- α-cristobalite SiO2(101) with 4.9 F per nm² and adsorbed NH2, 0.61 intact molecules per nm²: r2SCAN+rVV10 d_min(N_ads···Si_surf), nonbonded 3.38 Å, largest change in N–H bond distance upon adsorption 0.001 Å
- NH3 adsorbed on Si(100)-(2×1), with one H on each dimer atom, coverage 0.85 per nm², intact: r2SCAN+rVV10 d_min(N_ads···Si_surf), nonbonded 3.41 Å, largest change in N–H bond distance upon adsorption 0.001 Å